Simulation summary

At the r²SCAN level, a (001)-oriented surface of Mo4TaTi2W2 [C2/m] (13.4-Å-thick slab) shows a surface energy of 2.7 J/m².
At the GGA-PBEsol level, Ag2Ti [P4/nmm] shows a density of states within about 0.4 eV of the Fermi level of 0.520 states/eV per atom.
According to optB88-vdW, BrClI4Rb2W [I4mm] has a density of states within about 0.4 eV of the Fermi level of 0.814 states/eV per atom.
According to HSE, a (11-20)-oriented surface of Cs3F6Ga [R-3] (13.4-Å-thick slab) has a calculated smallest direct gap of 6.968 eV.
According to r²SCAN, a neutral Al vacancy (site 3 of 3) in In3GaAl3As7 [Imm2] (28-atom cell, from the pure elements) (remark: doubtful: it includes the strain energy of another functional's geometry) has a formation energy of 4.3 eV.
At the HSE level, the (111) surface of Sc6Sn2N [Fm-3m] (15.4 Å film) shows a calculated band gap of 0.0 eV.
According to rVV10, an ultrathin sheet of Te8Ti3Zr [R-3m] (2-layer) has a work function of 5.0 eV.
According to GGA-PBEsol, a neutral In vacancy (V_{In}) (site 2 of 4) in AsIn2P [Cc] (vs. pure elements, 32 atoms/cell) has a formation energy of 3.9 eV.
At the PET-OMat-S (machine-learned potential) level, a neutral Te vacancy (V_{Te}) (next to 2 La and 4 Sr) in La4SrTe5 [I4/mmm] (vs. pure elements, 30 atoms/cell) shows a formation energy of 3.9 eV.
According to rev-vdW-DF2, BiGa2InSb2Te9 [Cm] has a density of 6.646 g/cm³, a mean distance to the nearest neighbour of 2.910 Å, a lattice constant a of 19.98 Å, a lattice constant b of 4.238 Å, a lattice constant c of 13.76 Å and a β of the conventional cell of 127.3 °.
At the PET-MAD-S 1.6 (machine-learned potential) level, Hf5TiNbN7 [R3m] shows a bulk modulus of 231 GPa.
According to GGA-PBEsol, a neutral Pt interstitial in CaLa2Pt2 [P4/mbm] (30-atom cell) has a density of states within about 0.4 eV of the Fermi level of 0.740 states/eV per atom.
According to GGA-PBEsol, Te replacing S (Te_{S}) (site 1 of 2) in S3Sc4Si [I4/mmm] (1-in-12 replacement) has a substitution energy of 2.3 eV.
At the HSEsol level, a (100)-oriented surface of CuNi [Pnma] (10.5-Å-thick slab) (remark: doubtful) shows a net magnetic moment of 0.4 μB per atom.
According to HSE, a (010)-oriented surface of AsGaInSb [Cm] (8.6-Å-thick slab) has an electron affinity of 3.6 eV.
According to r2SCAN+D3(BJ), a (100)-oriented surface of InMg2NaSe4 [I-42m] (15.6-Å-thick slab) has a calculated band gap of 1.7 eV.
According to r²SCAN, a (001)-oriented surface of N4OSr8 [F-43m] (5.4-Å-thick slab) has a work function of 2.5 eV.
At the v2-sregTM level, a (001)-oriented film of Bi2Ni3Te2 (thickness ≈ 12 Å, indices referred to the ordered cell, Sb substituted for the outermost Bi) shows a density of states within about 0.2 eV of the Fermi level of 0.601 states/eV per atom.
According to DFT-LDA, H substituting for O (4-fold site) in Zn3V2O8 [Cmce] (1 in 16) has a net spin moment of the cell of 1 μB and a largest spin moment on one atom of 0.579 μB.
At the MACE-MPA-0 (machine-learned potential) level, FeIr8 [I4/mmm] shows a lowest optical phonon at the zone centre (negative if imaginary) of 110.9 cm⁻¹.
At the WC level, a (100)-oriented surface of MnNi2Zn [I4/mmm] (7.5-Å-thick slab) shows a density of states within about 0.2 eV of the Fermi level of 0.510 states/eV per atom, a spin polarisation near the Fermi level of -22.20 % and a largest spin moment on one atom of 4.004 μB.
According to r²SCAN, AgInTi [C2/m] has a net magnetic moment of 0.4 μB per atom.
At the mBEEF level, a (10-10) film of Pt (about 10 Å thick, with Rh for the outermost Pt) shows a work function of 5.1 eV.
According to GGA-PBEsol, Nb replacing Ta (Nb_{Ta}) in wolframite-type O4ScTa (1-in-4 replacement) has a substitution energy of 0.6 eV.
According to optB88-vdW, a (100)-oriented surface of IrNb2Si2 [P4/mbm] (9.2-Å-thick slab) has a density of states within about 0.2 eV of the Fermi level of 0.674 states/eV per atom.
According to HSE, Al2MgZn2 [I4/mmm] has a density of states within about 0.2 eV of the Fermi level of 0.227 states/eV per atom.
According to MACE-MPA-0 (machine-learned potential), Co4Cu5 [I4/mmm] has a formation energy of 0.1 eV per atom.
According to AM05, Ge [R-3m] (remark: doubtful: the k-mesh, or the interpolation on it, may be too coarse) has a density of states within about 0.4 eV of the Fermi level of 0.511 states/eV per atom.
At the r2SCAN+D4 level, a (100)-oriented surface of Cd5Se2Te3 [Imm2] (9.0-Å-thick slab) shows an ionization potential of 5.7 eV.
At the r²SCAN level, an ultrathin sheet of HfSSe [C2/m] (1-layer-thick film) shows a calculated band gap of 1.0 eV.
At the r²SCAN level, Co3NiO8 [R-3m] shows a calculated band gap of 0.0 eV.
According to HSE, a (11-20)-oriented surface of BeTe2Zn [P3m1] (10.3-Å-thick slab) has a mean distance to the nearest neighbour of 2.462 Å, a distance between the film's outermost nuclei of 8.916 Å and a shortest distance between two atoms of 2.364 Å.